1. monoclinic cadmium pyroantimonate (Cd$_{2}$Sb$_{2}$O$_{7}$) (space group C2/m): HSE06 ΔH$_{f}$ -1.23 eV atom⁻¹
2. triclinic Ba$_{3}$Al$_{3}$N$_{5}$ (space group P-1): r²SCAN+rVV10 shear elastic modulus 47 GPa, tensile modulus 122 GPa
3. orthorhombic BaCrF$_{5}$ (space group P2$_{1}$2$_{1}$2$_{1}$): r²SCAN+U largest atom-resolved magnetic moment 2.38 μ_B, saturation magnetic polarisation J$_{s}$ 0.00 T, energy of the lowest non-ferromagnetic order relative to the ferromagnetic state -1 meV per magnetic atom
4. hexagonal Sc$_{2}$Al (space group P6$_{3}$/mmc), (11-24)-oriented surface: r²SCAN work function 3.69 eV
5. orthorhombic BiInS$_{2}$ (space group Cmcm), (010)-oriented surface: r²SCAN specific surface energy 0.16 J/m^2
6. columbite-type nickel metavanadate (space group Pbcn), (011)-oriented surface: r²SCAN+U specific surface energy 0.83 J/m^2
7. Li3FeO3 (space group Pnma): r²SCAN magnetization M 0.00 μB per atom
8. cubic Fe$_{2}$Cd (space group Fd-3m), u: 6.6, double counting: fixed, bands: pbesol, kelvin: 600: PBEsol+DMFT at 600 K with U = 6.6 eV and a fixed double counting, paramagnetic DMFT bandgap E$_{g}$ in the PM phase 0.0 eV, largest screened local moment along one axis from paramagnetic DMFT 2.02 μ_B, largest equal-time local moment ⟨m_z²⟩^(1/2) from dynamical mean-field theory (DMFT) 2.45 μ_B
9. rhombohedral InAsO$_{3}$ (space group R3m): r²SCAN ΔH$_{f}$ -1.52 eV atom⁻¹
10. B31 nickel monosilicide, (012)-oriented surface, spin-restricted: r²SCAN work function 4.67 eV; vs measured: NiSi (Pnma): work function = 4.82 eV
11. cubic perovskite RbSrCl3(100): r²SCAN+rVV10 specific surface energy 0.24 J/m^2
12. monoclinic Ga$_{4}$V$_{2}$O$_{9}$ (space group C2/m): r²SCAN+U shear elastic modulus 57 GPa, tensile modulus 156 GPa
13. sulvanite Cu$_{3}$VS$_{4}$: r²SCANh calculated lowest direct bandgap 2.20 eV, ρ$_{calc}$ 3.91 g/cm3, energy relative to competing phases -114 meV per atom; vs measured: density = 4 g/cm³ (sulvanite, specific gravity, natural mineral)
14. alpha-alumina, start: r²SCAN: G₀W₀@r²SCAN smallest direct quasiparticle gap from G0W0 on top of r2SCAN 9.64 eV, energy of the minimum direct gap above E$_{g}$ in r²SCAN-based G₀W₀ 0.00 eV; vs measured: band gap = 8.8 eV (α, direct)
15. Tl-1212 TlSr$_{2}$YCu$_{2}$O$_{7}$, (103)-oriented surface: r²SCAN valence band maximum below the vacuum level 5.18 eV
16. cubic KLiBaZnF$_{6}$ (space group F-43m): HSE06 calculated bandgap 8.29 eV